Simulation summary

Task: estimate the hybrid DFT (HSE06) result for Sr2Ag2Al [Immm, no. 71].
Answer: Debye temperature from elastic constants 198.9 K

Q: What does DFT (PBEsol) give for K2MgSnS4 [I-42m]?
A: The Debye temperature from elastic constants is 259.5 K.